With r²SCAN+rVV10, we obtain for GaCl3 adsorbed on a full inhibitor layer of (dimethylamino)trimethylsilane (bound by SiMe3(NMe2) + H* → SiC3H9* + C2H7N; 2.5 per nm²), less one molecule per cell, on amorphous HfO$_2$ film surface with an areal OH density of 6.7/nm² (supercell area of 1.19 nm²) (remark: one patch of a glass that a learned potential made) a shortest distance from the molecule's Cl to the surface's H of 2.24 Å, a shortest distance from the molecule's Ga to the surface's O of 1.88 Å, a Δz of the precursor's Ga from the undisturbed layer's top heavy atom, positive above it of -2.0 Å and a net charge of the adsorbed molecule by Bader charge analysis of -0.12 e.

Calculations on WOCl4 adsorbed on a full inhibitor layer of (dimethylamino)trimethylsilane (bound by SiMe3(NMe2) + H* → SiC3H9* + C2H7N; 2.7 per nm²), less one molecule per cell, on amorphous Al2O3 with 7.2 OH per nm² (1.11 nm² cell) with r²SCAN+rVV10 (remark: one patch of a glass that a learned potential made; the adsorbed precursor has a lower state, perhaps behind a barrier; the slab has a lower form) yield a shortest distance from the molecule's Cl to the surface's H of 2.39 Å, a shortest distance from the molecule's W to the surface's O of 2.08 Å, a Δz of the precursor's W from the undisturbed layer's top heavy atom, positive above it of -1.6 Å and a net charge of the adsorbed molecule by Bader charge analysis of -0.21 e.